Al2SbP [I-42d, No. 122] by DFT-r2SCAN → κ_ph,a (300 K, r2SCAN BTE) 32.07 W/(m K), κ_L along b at 300 K (r2SCAN, phonon BTE) 32.07 W/(m K), κ_ph ∥ c (300 K, BTE, r2SCAN) 29.73 W/(m K), κ-weighted median phonon MFP (r2SCAN, BTE, 300 K) 594.4 nm, mean κ_lat at 300 K with no phonon–isotope scattering (r2SCAN phonon BTE) 31.68 W/(m K), four-phonon scattering rate of heat-carrying phonons normalized to their total rate at 300 K (Boltzmann equation, r2SCAN functional) 6.7 %